{"formula": "ZrSn2SiO8", "sg": "#8", "xc": "RPBE", "remark": "doubtful: it includes the strain energy of another functional's geometry", "energy of mixing from ZrSi3O8 and ZrSn3O8 in the Fmm2 structure [meV/atom]": 7.277}